First-principles data

Q: What does vdW-DF-cx give for La2Pt2SbAs (C2/m)?
A: The average volume per atom is 23.5 Å³ per atom.

Q: What does rev-vdW-DF2 give for ZrSSe (P3m1) (at 4.5 GPa)?
A: The average volume per atom is 21.6 Å³ per atom.

Task: estimate the r²SCAN result for Ba3SrAg4S6 (Cm).
Answer: average volume per atom 25.2 Å³ per atom

Q: What does rev-vdW-DF2 give for Y3Rh2Ag (P4/mmm)?
A: The average volume per atom is 21.0 Å³ per atom.

Task: estimate the PET-MAD-S 1.6 (machine-learned potential) result for CdZn4SeTe4 (R3m) (-1.2% biaxial strain in the (10-10) plane).
Answer: average volume per atom 28.2 Å³ per atom

Q: What does rev-vdW-DF2 give for PbCd2Se2S (Cm)?
A: The average volume per atom is 31.4 Å³ per atom.

Q: What does r²SCAN give for HfZrAuCu (Cmm2)?
A: The average volume per atom is 18.4 Å³ per atom.

Q: What does PBEsol give for TaV2C (P63/mmc)?
A: The average volume per atom is 12.5 Å³ per atom.

Q: What does mBEEF give for Cu3In (Pm-3m)?
A: The average volume per atom is 13.5 Å³ per atom.

Q: What does PBEsol give for Rb2PdO2 (Cmc21)?
A: The average volume per atom is 18.0 Å³ per atom.

Task: estimate the BEEF-vdW result for RuNi2Ge4 (R-3m).
Answer: average volume per atom 15.7 Å³ per atom

Task: estimate the optB88-vdW result for B3AlSb4 (Pm).
Answer: average volume per atom 21.5 Å³ per atom

Q: What does LDA+U give for SrAu2O2 (I41/amd)?
A: The average volume per atom is 16.4 Å³ per atom.

Task: estimate the PET-OMat-S+D3(BJ) (machine-learned potential) result for Mg2SeTe (I-42d).
Answer: average volume per atom 29.2 Å³ per atom

Q: What does BEEF-vdW give for Pt2Cu5Ni (I4/mmm) (-2% biaxial strain in the (100) plane)?
A: The average volume per atom is 12.8 Å³ per atom.

Task: estimate the r²SCAN result for SbSO (I4/mmm) (+2% uniaxial strain along [110]).
Answer: average volume per atom 17.7 Å³ per atom

Task: estimate the PBEsol result for NbZn2Ga (P4/mmm) (-1.5% uniaxial strain along [100]).
Answer: average volume per atom 14.6 Å³ per atom

Task: estimate the r²SCAN result for HgZnS2 (Pmc21).
Answer: average volume per atom 22.5 Å³ per atom

Task: estimate the r2SCAN+D3(BJ) result for HfS2 (R-3m) (at 1 GPa).
Answer: average volume per atom 22.0 Å³ per atom

Q: What does r²SCAN give for PrOF (P4/nmm)?
A: The average volume per atom is 13.3 Å³ per atom.

Q: What does r2SCAN+SOC give for Pd4Cu (I4/mmm)?
A: The average volume per atom is 14.3 Å³ per atom.

Q: What does TM give for CrFe4 (I4/mmm) (remark: doubtful)?
A: The average volume per atom is 11.1 Å³ per atom.

Task: estimate the PBEsol result for Cd3Mg3S2Se4 (P3m1).
Answer: average volume per atom 25.9 Å³ per atom

Task: estimate the TM result for YRhTe (F-43m).
Answer: average volume per atom 22.4 Å³ per atom